compound & method & remark & result \\
\hline
SiHF₂* on Ir(111) & rev-vdW-DF2 & - & shortest adsorbate-to-substrate Si–Ir bond distance 2.35 Å; d_max(F-Si) within the adsorbate 1.62 Å; intramolecular Si–H bond length of the adsorbed species 1.49 Å \\
SiCl₂F on the Si-terminated IrSi(011) surface (axes b < a < c) & rev-vdW-DF2 & some starts fell apart, so it may be short-lived & shortest adsorbate-to-substrate Si–Ir bond distance 2.28 Å; shortest adsorbate-to-substrate Cl–Si bond distance 2.40 Å; intramolecular F–Si bond length of the adsorbed species 1.61 Å; d_max(Si-Cl) within the adsorbate 2.29 Å \\